We ran DFT (r2SCAN) on orthorhombic SrCu3O4 (Pmmm, #47) and found that its photon-energy span of the optically clear window above the lowest-lying plasmon mode is 0.01 eV, its hyperbolic bandwidth is 2.52 eV, its chroma is 7, its L* is 65, its color coordinate a* is 1 and its CIELAB yellow-blue coordinate b* is 7. When CsCu4S3 (P4/mmm) is calculated with r²SCAN+rVV10, the photon-energy span of the optically clear window above the lowest-lying plasmon mode is 0.00 eV, the hyperbolic bandwidth is 0.34 eV, the chroma is 10, the L* is 53, the color coordinate a* is -9 and the CIELAB yellow-blue coordinate b* is 5. When cubic Cu7Sn (Fm-3m, #225) is calculated with DFT (r2SCAN), the photon-energy span of the optically clear window above the lowest-lying plasmon mode is 0.00 eV, the hyperbolic bandwidth is 0.00 eV, the chroma is 7, the L* is 84, the color coordinate a* is 4 and the CIELAB yellow-blue coordinate b* is 6. When LiSb2 (Fm-3m) is calculated with DFT (r2SCAN), the photon-energy span of the optically clear window above the lowest-lying plasmon mode is 0.45 eV, the hyperbolic bandwidth is 0.00 eV, the chroma is 1, the L* is 98, the color coordinate a* is 0.00 and the CIELAB yellow-blue coordinate b* is 1. We ran r²SCAN+rVV10 on tetragonal BaAuO2 (P4/mmm, #123) and found that its photon-energy span of the optically clear window above the lowest-lying plasmon mode is 0.09 eV, its hyperbolic bandwidth is 1.73 eV, its chroma is 36, its L* is 52, its color coordinate a* is 34 and its CIELAB yellow-blue coordinate b* is -11. When Rb2C6H (R-3m) is calculated with r²SCAN+rVV10, the photon-energy span of the optically clear window above the lowest-lying plasmon mode is 0.99 eV, the hyperbolic bandwidth is 1.25 eV, the chroma is 78, the L* is 72, the color coordinate a* is -1 and the CIELAB yellow-blue coordinate b* is 78. We ran DFT (r2SCAN) on tetragonal NiS2 (P-4m2, #115) and found that its photon-energy span of the optically clear window above the lowest-lying plasmon mode is 0.00 eV, its hyperbolic bandwidth is 0.00 eV, its chroma is 5, its L* is 81, its color coordinate a* is -1 and its CIELAB yellow-blue coordinate b* is 4.